Calculations on an isolated pair of neutral Ne and Ru atoms (lowest electronic state found, relative to the separate atoms) with scalar-relativistic ωB97M-V (remark: not checked against measurements) yield an energy relative to the separated atoms at R = 0.2 Å of 8282.9 eV, an energy relative to the separated atoms at R = 0.25 Å of 5122.2 eV, an energy relative to the separated atoms at R = 0.3 Å of 3333.7 eV, an energy relative to the separated atoms at R = 0.35 Å of 2281.0 eV, an energy relative to the separated atoms at R = 0.4 Å of 1629.0 eV and an energy relative to the separated atoms at R = 0.45 Å of 1194.8 eV. Calculations on an isolated Ir⁰–Au⁰ atom pair (state: lowest found, energy reference: free atoms) with scalar-relativistic LDA (remark: not checked against measurements) yield an energy relative to the separated atoms at R = 0.45 Å of 7948.0 eV, an energy relative to the separated atoms at R = 0.5 Å of 5517.6 eV, an energy relative to the separated atoms at R = 0.6 Å of 2836.0 eV, an energy relative to the separated atoms at R = 0.7 Å of 1572.4 eV, an energy relative to the separated atoms at R = 0.8 Å of 908.1 eV and an energy relative to the separated atoms at R = 0.9 Å of 539.7 eV. Calculations on an isolated Ar⁰–Ga⁰ atom pair (state: lowest found, energy reference: free atoms) with scalar-relativistic ωB97M-V (remark: not checked against measurements) yield an energy relative to the separated atoms at R = 0.5 Å of 1086.2 eV, an energy relative to the separated atoms at R = 0.6 Å of 586.9 eV, an energy relative to the separated atoms at R = 0.7 Å of 336.8 eV, an energy relative to the separated atoms at R = 0.8 Å of 208.3 eV, an energy relative to the separated atoms at R = 0.9 Å of 136.2 eV and an energy relative to the separated atoms at R = 1 Å of 91.63 eV. With scalar-relativistic Hartree-Fock, we obtain for an isolated Co⁰–Sr⁰ atom pair (state: lowest found, energy reference: free atoms) (remark: not checked against measurements) an energy relative to the separated atoms at R = 0.25 Å of 10466.0 eV, an energy relative to the separated atoms at R = 0.3 Å of 6901.4 eV, an energy relative to the separated atoms at R = 0.35 Å of 4569.9 eV, an energy relative to the separated atoms at R = 0.4 Å of 3163.6 eV, an energy relative to the separated atoms at R = 0.45 Å of 2278.5 eV and an energy relative to the separated atoms at R = 0.5 Å of 1665.9 eV. With scalar-relativistic Hartree-Fock, we obtain for an isolated Kr⁰–Ta⁰ atom pair (state: lowest found, energy reference: free atoms) (remark: not checked against measurements; lacks spin-orbit coupling, which matters here) an energy relative to the separated atoms at R = 3 Å of 0.442 eV, an energy relative to the separated atoms at R = 3.25 Å of 0.312 eV and an energy relative to the separated atoms at R = 3.5 Å of 0.199 eV. With scalar-relativistic ωB97M-V, we obtain for an isolated Mn⁰–Cu⁰ atom pair (state: lowest found, energy reference: free atoms) (remark: not checked against measurements) an energy relative to the separated atoms at R = 0.25 Å of 7803.6 eV, an energy relative to the separated atoms at R = 0.3 Å of 5043.1 eV, an energy relative to the separated atoms at R = 0.35 Å of 3442.2 eV, an energy relative to the separated atoms at R = 0.4 Å of 2433.1 eV, an energy relative to the separated atoms at R = 0.45 Å of 1674.0 eV and an energy relative to the separated atoms at R = 0.5 Å of 1170.0 eV. With scalar-relativistic r2SCAN, we obtain for an isolated pair of neutral Zn and Lu atoms (lowest electronic state found, relative to the separate atoms) (remark: not checked against measurements) an energy relative to the separated atoms at R = 0.35 Å of 7566.9 eV, an energy relative to the separated atoms at R = 0.4 Å of 5082.8 eV, an energy relative to the separated atoms at R = 0.45 Å of 3539.0 eV, an energy relative to the separated atoms at R = 0.5 Å of 2533.5 eV, an energy relative to the separated atoms at R = 0.6 Å of 1357.8 eV and an energy relative to the separated atoms at R = 0.7 Å of 738.7 eV. Calculations on an isolated Ne⁰–Pb⁰ atom pair (state: lowest found, energy reference: free atoms) with scalar-relativistic MP2 (remark: not checked against measurements) yield an energy relative to the separated atoms at R = 0.35 Å of 3438.6 eV, an energy relative to the separated atoms at R = 0.4 Å of 2417.1 eV, an energy relative to the separated atoms at R = 0.45 Å of 1741.6 eV, an energy relative to the separated atoms at R = 0.5 Å of 1275.1 eV, an energy relative to the separated atoms at R = 0.6 Å of 712.4 eV and an energy relative to the separated atoms at R = 0.7 Å of 421.2 eV. With scalar-relativistic ωB97M-V, we obtain for an isolated pair of neutral Be and Tc atoms (lowest electronic state found, relative to the separate atoms) (remark: not checked against measurements) an energy relative to the separated atoms at R = 1.4 Å of 4.010 eV, an energy relative to the separated atoms at R = 1.5 Å of 2.113 eV, an energy relative to the separated atoms at R = 1.6 Å of 0.830 eV, an energy relative to the separated atoms at R = 1.8 Å of -0.458 eV and an energy relative to the separated atoms at R = 2 Å of -0.736 eV. Calculations on a free pair of neutral platinum atoms (state: lowest found, energy reference: free atoms) with scalar-relativistic r2SCAN (remark: not checked against measurements) yield an energy relative to the separated atoms at R = 0.45 Å of 7965.0 eV, an energy relative to the separated atoms at R = 0.5 Å of 5531.1 eV, an energy relative to the separated atoms at R = 0.6 Å of 2843.8 eV, an energy relative to the separated atoms at R = 0.7 Å of 1577.5 eV, an energy relative to the separated atoms at R = 0.8 Å of 911.3 eV and an energy relative to the separated atoms at R = 0.9 Å of 541.0 eV. With scalar-relativistic PBE0, we obtain for an isolated Ti⁰–Hf⁰ atom pair (state: lowest found, energy reference: free atoms) (remark: not checked against measurements; lacks spin-orbit coupling, which matters here) an energy relative to the separated atoms at R = 1.6 Å of 4.982 eV, an energy relative to the separated atoms at R = 1.8 Å of 0.238 eV and an energy relative to the separated atoms at R = 2 Å of -1.148 eV. Calculations on an isolated Fe⁰–Ru⁰ atom pair (state: lowest found, energy reference: free atoms) with scalar-relativistic r2SCAN (remark: not checked against measurements) yield an energy relative to the separated atoms at R = 0.6 Å of 996.1 eV, an energy relative to the separated atoms at R = 0.7 Å of 534.4 eV, an energy relative to the separated atoms at R = 0.8 Å of 298.3 eV, an energy relative to the separated atoms at R = 0.9 Å of 172.7 eV, an energy relative to the separated atoms at R = 1 Å of 101.6 eV and an energy relative to the separated atoms at R = 1.1 Å of 59.30 eV.